Simulation summary

Q: What does r2SCAN+rVV10 give for monoclinic Ag2TiTe3 [C2/m]?
A: The bulk modulus is 43 GPa.